Within DFT (r2SCAN), Hf2NbZn2 in C2/m is found to have a hyperbolic bandwidth of 0.00 eV and a ⟨ε$_2$^inter⟩ (800–2500 nm) of 49.
ordered Rb$_{1.5}$K$_{0.5}$BeF$_4$ in P-3m1, No. 164 was studied in DFT (r2SCAN), where its m$_e$* equals 0.54 m_0.